{"compound": "CoNiGeSi", "space_group": "Pmn21", "method": "DFT (LDA)", "electronic DOS in a window of about ±0.2 eV centered on the Fermi energy [states/eV per atom]": 0.329}
{"compound": "KMgScN2", "space_group": "P-4m2", "method": "DFT (r2SCAN)", "formation energy per atom [eV atom⁻¹]": -1.00}
{"compound": "delta3-MoN", "system": "+2% [0001] uniaxial strain, lateral dimensions fixed", "method": "DFT-PBE", "remark": "doubtful", "strain energy [meV atom⁻¹]": 8.572}
{"compound": "NbBr4", "space_group": "C2/m", "method": "r2SCAN+rVV10", "remark": "doubtful: it includes the strain energy of another functional's geometry", "formation energy per atom [eV atom⁻¹]": -1.28}
{"compound": "tetragonal TiH2", "system": "+1% (110) biaxial strain, out-of-plane dimension fixed", "method": "PET-OMat-S (machine-learned potential)", "strain energy [meV atom⁻¹]": 1.007, "mean biaxial stress (tension positive) [GPa]": 2.143}
{"compound": "HfZr2S6", "space_group": "P-3m1", "system": "under +1.5% shear between [1-100] and [11-20]", "method": "r2SCAN+D3(BJ)", "remark": "doubtful", "CBM effective mass [m_e]": 0.66}
{"compound": "SnSi2Ge3", "space_group": "C222", "method": "DFT-PBEsol", "a-axis lattice constant [Å]": 5.729, "unit-cell edge length b [Å]": 17.17, "c-axis lattice parameter [Å]": 5.742, "density ρ [g/cc]": 4.617, "nearest-neighbor distance averaged over all atoms [Å]": 2.451, "distance from germanium to the closest atom in its first coordination shell [Å]": 2.419}
{"compound": "MgZnSi2O6", "space_group": "R3", "method": "MACE-MPA-0 (machine-learned potential)", "G_H [GPa]": 89.55, "aggregate Young's modulus Y (VRH) [GPa]": 230.2, "elastic constant C11 [GPa]": 392.2, "elastic constant C12 [GPa]": 142.0, "elastic constant C13 [GPa]": 71.90, "elastic constant C33 [GPa]": 288.2}
{"compound": "ordered Sn0.5Ge0.5Te", "space_group": "Pmc21", "method": "DFT (LDA)", "remark": "doubtful", "electronic DOS in a window of about ±0.2 eV centered on the Fermi energy [states/eV per atom]": 0.029}
{"compound": "TaReSe4", "space_group": "P-6m2", "method": "DFT-PBE", "electronic DOS in a window of about ±0.2 eV centered on the Fermi energy [states/eV per atom]": 0.772}
{"compound": "Ca2PbF6", "space_group": "P-3m1", "method": "DFT-PBE", "hole effective mass (harmonic mean over directions) [m_e]": 4.862}
{"compound": "GaAlSb2", "space_group": "P3m1", "method": "PBEsol+D3", "G_H [GPa]": 29.95, "aggregate Young's modulus Y (VRH) [GPa]": 76.10, "elastic constant C11 [GPa]": 98.94, "elastic constant C12 [GPa]": 37.16, "elastic constant C13 [GPa]": 26.42}